Simulation summary

## diffusion of Zn along the Σ11 (113)[1-10] symmetric tilt GB in fcc Ir
RPBE results
remark: the same calculation in r2SCAN missed its lab check
E_seg relative to the most stable bulk Ir site (negative = bound): -0.23 eV